Calculated properties

Q: What does DFT (r2SCAN) give for Be₃₁InPTe₃₁ (space group No. 1)?
A: The E_form is -0.5 eV per atom.

Task: estimate the DFT (r2SCAN) result for Sc3Ti4ReN8 (space group Cm).
Answer: rigidity modulus 172 GPa and elastic modulus 423 GPa

Q: What does DFT (r2SCAN) give for the (112) surface of PtSi₆Y₂ (space group No. 64)?
A: The surface energy γ is 1.4 J m-2.

Task: estimate the r²SCAN+rVV10 result for Pt4AlTe4Br3 (space group P-3m1).
Answer: density 7.08 g/cc, atomization energy per atom 4.13 eV per atom and electronic DOS g(EF) 0.436 per eV per atom

Task: estimate the DFT (r2SCAN) result for Al₇F₃₀KSi₂ (space group No. 148).
Answer: cell volume per atom 11 Å³ per atom

Task: estimate the r²SCAN+rVV10 result for the (021) surface of CaCdO₁₂Pd₂Sn₄ (space group No. 47).
Answer: ionization potential 5.0 eV

Q: What does DFT (r2SCAN) give for CaHf6C5Bi2 (space group R-3m)?
A: The cell volume per atom is 16 Å³ per atom.

Task: estimate the DFT (r2SCAN) result for La2AuSi2 (space group C2/m).
Answer: compression modulus 77 GPa

Q: What does DFT (r2SCAN) give for Li3SiS (space group R-3m)?
A: The compression modulus is 47 GPa.

Task: estimate the r²SCAN+rVV10 result for Au₂CHgO₄ (space group No. 1).
Answer: rigidity modulus 7 GPa and elastic modulus 20 GPa

Q: What does DFT (r2SCAN) give for the (100) surface of Be₁₃Ca (space group No. 226)?
A: The WF is 3.4 eV.

Task: estimate the DFT (r2SCAN) result for Fe₅Sb₂Te₂ (space group No. 84).
Answer: maximum magnetic moment on an individual atom 2.89 μ_B, magnetization 0.87 T, magnitude of the spin polarization at the Fermi level 1 % and energy change from FM to the most stable non-FM ordering 16 meV per magnetic atom

Q: What does DFT (r2SCAN) give for CsGe₁₂La₅Ni₁₂ (space group No. 123)?
A: The E_form is -0.6 eV per atom.

Task: estimate the hybrid DFT (HSE06) result for F₆GaTa (space group No. 13).
Answer: computed smallest direct gap 5.06 eV and computed Eg (with SOC) 4.94 eV

Q: What does hybrid DFT (HSE06) give for Mg₂Sb₂Sr₆Te₅ (space group No. 166)?
A: The computed band gap is 1.8 eV.

Q: What does r²SCAN+U give for WO3 (space group R3c)?
A: The compression modulus is 42 GPa.
As measured, WO3 (P21/c) has a bulk modulus of 27 GPa.

Q: What does r²SCAN+rVV10 give for GeIn₃Li₃Se₄Te₄ (space group No. 81)?
A: The density is 4.71 g/cc, the energy relative to competing phases is 36 meV atom⁻¹ and the atomization energy per atom is 3.24 eV per atom.

Task: estimate the DFT (r2SCAN) result for ordered ZnTe₀.₂₅S₀.₇₅ (space group No. 156).
Answer: computed band gap 0.8 eV

Task: estimate the DFT (r2SCAN) result for Mg3Cu3Ga8 (space group Immm).
Answer: E_form -0.1 eV per atom

Q: What does r²SCAN+rVV10 give for Ru3Ga2Sb5 (space group I-43m)?
A: The compression modulus is 137 GPa.

Q: What does r²SCAN+U give for Ga₂Mo₃O₁₂ (space group No. 60)?
A: The computed band gap is 4.2 eV.

Task: estimate the DFT-PBEsol result for MnAuTe4 (space group P2/m).
Answer: maximum magnetic moment on an individual atom 2.46 μ_B, magnetization 0.17 T, magnitude of the spin polarization at the Fermi level 14 % and energy change from FM to the most stable non-FM ordering 10 meV per magnetic atom

Task: estimate the r²SCAN+rVV10 result for the (041) surface of AlBeCuHgTe₅Zn (space group No. 5).
Answer: surface energy γ 0.5 J m-2

Q: What does the study of adsorption in HSE06 (starting from r²SCAN's structures) give for the (0001) surface of Al₂NTi₂ (space group No. 164)?
A: The Ead of H using HSE06 is -0.08 eV, the Ead of N using HSE06 is -1.89 eV and the HSE06 adsorption energy of H relative to that of N is 1.81 eV.

Q: What does DFT (r2SCAN) give for double perovskite NdO₆Sr₂Ta?
A: The E_form is -3.4 eV per atom.

Task: estimate the DFT (r2SCAN) result for Al₈As₁₆GaIn₇ (space group No. 81).
Answer: computed band gap 1.3 eV

Q: What does the study of a defect (r²SCAN, against HSE06's band edges) give for interstitial H in PdHf2S4 (space group C2/m)?
A: The formation energy of the defect with the Fermi level at mid-gap, under growth conditions that favour it is 1.28 eV.

Q: What does r²SCAN+rVV10 give for Bi₄CsHf₂KTa₃₂ (space group No. 99) (spin-restricted)?
A: The cell volume per atom is 20 Å³ per atom.

Task: estimate the DFT (r2SCAN) result for RhAuZn (space group Pmma).
Answer: cell volume per atom 15 Å³ per atom

Q: What does a search for surface states (r²SCAN) give for GaTe₂Tl (space group No. 5) (remark: a learned potential puts a cut that couldn't be used 0.13 J/m² lower)?
A: The computed surface Eg with a semi-local functional is 1.13 eV.

Q: What does DFT (r2SCAN) give for Mg₂Nb₃O₂₀Pb₄Sb (space group No. 7)?
A: The cell volume per atom is 12 Å³ per atom.

Task: estimate the r²SCAN+rVV10 result for the (112̄0) surface of AsTe₂Zn₃ (space group No. 186).
Answer: WF 4.8 eV